Calculated properties

[DFT (PBEsol)] Sr₃AlN₃(0001) surface in P6₃/m, slab thickness = 10.7 Å: surface energy γ = 0.58 J/m2